First-principles data

formula	case	theory	remark	result
the gas-phase abstraction Al(CH3)3 + NH2 → Al(CH2)(CH3)2 + NH3	-	r²SCAN-D4//ωB97X-D3(BJ)	-	molar reaction enthalpy ΔrH at T = 298 K -36.1 kJ/mol
the gas-phase ligand exchange MoCl5 + In(CH3)3 → Mo(CH3)Cl4 + In(CH3)2Cl	-	r²SCAN-D4//ωB97X-D3(BJ)	not checked against measurements	molar reaction enthalpy ΔrH at T = 298 K -77.8 kJ/mol
gas-phase conversion of Ni(NH2)Cl to Ni(NH2)2 via protonolysis by NH3 with release of HCl	-	CCSD(T)//ωB97X-D3(BJ)	the same calculation in ωB97M-V missed its lab check on transition metals' reaction enthalpies; a large T1 diagnostic	molar reaction enthalpy ΔrH at T = 298 K 97.8 kJ/mol
protonolysis reaction SnCl4 + CH3C(O)OH → Sn(CH3C(O)O)Cl3 + HCl in the gas phase	-	CCSD(T)//ωB97X-D3(BJ)	-	molar reaction enthalpy ΔrH at T = 298 K 14.4 kJ/mol
metathesis reaction MoI4 + SiCl4 → MoClI3 + SiCl3I in the gas phase	-	PBE0-D3(BJ)//ωB97X-D3(BJ)	not checked against measurements	molar reaction enthalpy ΔrH at T = 298 K 26.8 kJ/mol
abstraction reaction RhH(CO)4 + Br → Rh(CO)4 + HBr in the gas phase	-	PW6B95-D3(BJ)//ωB97X-D3(BJ)	the same calculation in ωB97M-V missed its lab check on transition metals' reaction enthalpies	molar reaction enthalpy ΔrH at T = 298 K -88.8 kJ/mol
gas-phase conversion of SiCl(OH)3 to Si(OH)4 via protonolysis by H2O with release of HCl	-	ωB97M-V//ωB97X-D3(BJ)	-	molar reaction enthalpy ΔrH at T = 298 K -15.8 kJ/mol; Gibbs free energy of reaction at 100 °C and 1 bar -10.1 kJ/mol; Gibbs free energy of reaction at 200 °C and 1 bar -8.9 kJ/mol; Gibbs free energy of reaction at 300 °C and 1 bar -7.7 kJ/mol; Gibbs free energy of reaction at 400 °C and 1 bar -6.7 kJ/mol
the gas-phase ligand exchange Hf(C2H5)Cl3 + Zn(C2H5)2 → Hf(C2H5)2Cl2 + Zn(C2H5)Cl	-	ωB97M-V//ωB97X-D3(BJ)	not checked against measurements	molar reaction enthalpy ΔrH at T = 298 K 34.7 kJ/mol; Gibbs free energy of reaction at 100 °C and 1 bar 35.5 kJ/mol; Gibbs free energy of reaction at 200 °C and 1 bar 35.7 kJ/mol; Gibbs free energy of reaction at 300 °C and 1 bar 35.9 kJ/mol; Gibbs free energy of reaction at 400 °C and 1 bar 36.1 kJ/mol
metathesis reaction Ga(CH3)F2 + Al(CH3)3 → Ga(CH3)2F + Al(CH3)2F in the gas phase	-	CCSD(T)//ωB97X-D3(BJ)	not checked against measurements	molar reaction enthalpy ΔrH at T = 298 K -104.4 kJ/mol
gas-phase ligand exchange Co(Me-amd)2 + AlCl3 → Co(Me-amd)Cl + Al(Me-amd)Cl2	Me-amd: N,N'-dimethylacetamidinate	ωB97M-V//ωB97X-D3(BJ)	not checked against measurements	molar reaction enthalpy ΔrH at T = 298 K -106.0 kJ/mol; Gibbs free energy of reaction at 100 °C and 1 bar -111.6 kJ/mol; Gibbs free energy of reaction at 200 °C and 1 bar -112.5 kJ/mol; Gibbs free energy of reaction at 300 °C and 1 bar -113.2 kJ/mol; Gibbs free energy of reaction at 400 °C and 1 bar -113.9 kJ/mol
protonolysis reaction RhCl(PF3)2 + (CH3)2NNH2 → Rh(CH3N(CH3)NH)(PF3)2 + HCl in the gas phase	-	r²SCAN-D4//ωB97X-D3(BJ)	the same calculation in ωB97M-V missed its lab check on transition metals' reaction enthalpies	molar reaction enthalpy ΔrH at T = 298 K -27.3 kJ/mol
gas-phase reaction CH3CH2NH2 → CH2NH2 + CH3	-	r²SCAN-D4//PBE0-D3(BJ)	not checked against measurements	enthalpy change for the reaction at 298 K 309.4 kJ/mol
gas-phase abstraction Cu(P(CH3)3)Cp + CH3 → Cu(P(CH2)(CH3)2)Cp + CH4	-	PBE0-D3(BJ)//ωB97X-D3(BJ)	the same calculation in ωB97M-V missed its lab check on transition metals' reaction enthalpies	molar reaction enthalpy ΔrH at T = 298 K -21.7 kJ/mol
the gas-phase ligand exchange TaH3(CH3O)2 + SiH4 → TaH4(CH3O) + SiH3OCH3	-	PW6B95-D3(BJ)//ωB97X-D3(BJ)	not checked against measurements	molar reaction enthalpy ΔrH at T = 298 K 128.2 kJ/mol
gas-phase protolytic release of MeCpH from (MeCp)Rh(chd) by N2H4, leaving Rh(NH2NH)(chd)	MeCpH: 1-methylcyclopentadiene, chd: 1,3-cyclohexadiene	PBE0-D3(BJ)//ωB97X-D3(BJ)	the same calculation in ωB97M-V missed its lab check on transition metals' reaction enthalpies	molar reaction enthalpy ΔrH at T = 298 K 145.9 kJ/mol
the gas-phase insertion SiH(CH3)3 + GeH2 → CH3GeH2SiH(CH3)CH3	-	CCSD(T)//ωB97X-D3(BJ)	-	molar reaction enthalpy ΔrH at T = 298 K -160.2 kJ/mol